First-principles data

Within r²SCAN, a (010)-cut slab of NiV2Se4 (about 8 Å thick, with Te for the outermost Se) (remark: doubtful) is found to have an ionization energy of 5.01 eV.
Within optB86b-vdW, Ga substituting for As in PtPd5As (P4/mmm) (1 in 4) is found to have an average DOS within approximately ±0.4 eV of the Fermi level of 0.907 states/eV per atom.
Within AM05, Li substituting for Ge in thortveitite-type Sc2Ge2O7 (C2/m) (25% Li) is found to have a total spin moment ms of the cell of 3 Bohr magnetons and a maximum atom-resolved spin moment of 0.703 Bohr magnetons.
Within PET-OMAD-S+D3(BJ) (machine-learned potential), the neutral Va_P defect (site 1 of 4) in Ga6AlN3P4 (R3m) (42-atom cell, from the pure elements) is found to have a defect formation enthalpy ΔHf of 1.53 eV.
Within LDA+SOC, SrPt3Ga2 (P6/mmm) (remark: doubtful) is found to have an average DOS within approximately ±0.4 eV of the Fermi level of 0.260 states/eV per atom.
Within r2SCAN+SOC, ordered Zr0.5Ti0.5TaN2 (Pmm2) is found to have an average DOS within approximately ±0.4 eV of the Fermi level of 0.356 states/eV per atom.
Within r²SCAN, ordered Zr0.5Ti0.5Si2 (P-1) is found to have an average DOS within approximately ±0.4 eV of the Fermi level of 0.268 states/eV per atom.
Within HSE06, the (11-20) surface of YSc2N (R-3m) (9.7 Å film) is found to have a work function Φ of 3.16 eV.
Within PBEsol, Pu2Zn3Pd (R-3m) (remark: not the ground state) is found to have a theoretical energy gap of 0.00 eV.
Within HSE06, the (010) BaCu2P4 surface (Fddd) (12.6 Å film) is found to have a theoretical energy gap of 0.00 eV.
the (101) Ni2AuSn surface (I4/mmm) (8.8 Å film) was studied in r²SCAN, where its work function Φ equals 4.70 eV.
The Ag_Si defect (site 1 of 2) in 4H-SiC (6.25% Ag) was studied in PBEsol+D3(BJ), where its maximum atom-resolved spin moment equals 0.166 Bohr magnetons.
Within PBEsol+SOC, the As_O defect in corundum-type In2O3 (R-3c) (1 in 24) is found to have a total spin moment ms of the cell of 1.018 Bohr magnetons, a maximum atom-resolved spin moment of 0.300 Bohr magnetons and a largest single-atom μ_orb (magnitude) of 0.016 Bohr magnetons.
SrTeO4 (C2/c) was studied in revTPSS, where its theoretical widest band gap in the vicinity of the Fermi level equals 2.140 eV and its theoretical energy gap between occupied and unoccupied states equals 2.140 eV.
KMgSbBr6 (P312) was studied in PBEsol, where its direction-averaged optical dielectric constant equals 3.706, its isotropically averaged refractive index n(λ → ∞) equals 1.925 and its Δn (ne − no) equals -0.209.
A neutral W-on-Mo antisite in Zr2WMo3 (R-3m) (24-atom cell) was studied in HSE06, where its average DOS within approximately ±0.4 eV of the Fermi level equals 0.415 states/eV per atom.
The I_Cl defect in Eu2H3Cl (P-3m1) (1 in 4) was studied in HISS, where its theoretical widest band gap in the vicinity of the Fermi level equals 1.911 eV, its theoretical energy gap between occupied and unoccupied states equals 1.911 eV, its total spin moment ms of the cell equals 56 Bohr magnetons and its maximum atom-resolved spin moment equals 6.826 Bohr magnetons.
the (11-20) Pt2PdNi3 surface (P3m1) (8.0 Å film) was studied in WC, where its average DOS within approximately ±0.2 eV of the Fermi level equals 1.705 states/eV per atom, its spin polarisation of the electronic states near the Fermi level equals -62.59 % and its maximum atom-resolved spin moment equals 0.954 Bohr magnetons.
K2SnSe3 (P-1) was studied in HSE06, where its theoretical widest band gap in the vicinity of the Fermi level equals 2.673 eV and its theoretical energy gap between occupied and unoccupied states equals 2.673 eV.
Within MACE-MPA-0 (machine-learned potential), BaY2S3 (P-3m1) is found to have a formation enthalpy of -2.01 eV per atom.
K2NaZnF6 (Fm-3m) was studied in LDA, where its formation enthalpy equals -2.60 eV per atom.
Within PET-OMat-S (machine-learned potential), K3AgAu2As2 (C2/m) is found to have a compression modulus of 20 GPa.
A (010) film of Al2BAs3 (about 11 Å thick (on the ordered crystal's own axes), with P for the outermost As) was studied in HSE12s, where its conduction band minimum below the vacuum level equals 3.88 eV.
Within SOGGA, the neutral Y_Fe defect (site 2 of 2) in YFe6Ga6 (Immm) (26-atom cell, from the pure elements) (remark: doubtful: it includes the strain energy of another functional's geometry) is found to have a defect formation enthalpy ΔHf of 2.57 eV.
A neutral Zn vacancy (next to 1 S, 1 Se and 2 Te) in Zn8SSeTe6 (Pmm2) (32-atom cell, from the pure elements) was studied in r²SCAN (remark: doubtful), where its defect formation enthalpy ΔHf equals 2.48 eV.
Within mBEEF, the neutral Va_P defect (site 1 of 5) in B6P5As (Cm) (24-atom cell) is found to have a total spin moment ms of the cell of 0.999 Bohr magnetons and a maximum atom-resolved spin moment of 0.334 Bohr magnetons.
the (100) AgCd2GaO4 surface (I-42m) (5.1 Å film) was studied in HSE06, where its ionization energy equals 7.10 eV.
An ultrathin sheet of BiSe2 (C2/m) (1 layer) was studied in LDA, where its ionization energy equals 5.57 eV.
A (100)-cut slab of CaZnAl (about 9 Å thick (on the ordered crystal's own axes), with Mg for the outermost Al) was studied in PBEsol, where its mean nearest-neighbor separation equals 2.766 Å, its distance between the outermost atomic planes equals 7.593 Å and its substituent–host NN distance in the slab equals 2.671 Å.
Within HSE06, the neutral Mg_Zn defect (15-fold site) in MgCu6Zn6 (P6/mmm) (39-atom cell) is found to have an average DOS within approximately ±0.4 eV of the Fermi level of 0.228 states/eV per atom.
Within HSE06, a (100)-cut slab of TaNb8 (about 10 Å thick, with Hf for the outermost Nb) is found to have a work function Φ of 3.28 eV.
Within r²SCAN, PtCu2Ni4 (P-1) is found to have a mean Cu–neighbor distance (12 nearest neighbors) of 2.542 Å.